| formula | system | method | remark | apparent activation barrier, referenced to the gas-phase reactant [eV] |
|---|---|---|---|---|
| reaction Ru(tmm)(CO)3* → Ru(CO)3* + tmm* on Ru(10-15) precovered with 8.9 CO per nm² | 1.69 nm² cell, tmm: trimethylenemethane | rev-vdW-DF2 | this method missed its lab check on clean surfaces' barriers; the saddle has no imaginary mode on a rigid slab | -1.99 |
| the reaction Co(acac)2* → Co(CH3C(O)CHC(CH2)O)(acac)* + H* on Si-terminated CoSi2(111) precovered with 4.0 CH3 per nm² | 1.49 nm² cell, acac: acetylacetonate | RPBE//rev-vdW-DF2 | the surface itself rearranges | 1.91 |